Simulation summary

| Compound | Symmetry | Case | Method | Result |
|---|---|---|---|---|
| YNi₂Ge₂(1 0 0) | I4/mmm | slab thickness = 4.1 Å | PBE | E_vac − EF 4.28 eV |
| Li₃As | P6/mmm | - | PBE | calculated largest energy gap near the Fermi level 0.958 eV; calculated energy of the lowest unoccupied state relative to the highest occupied state 0.958 eV |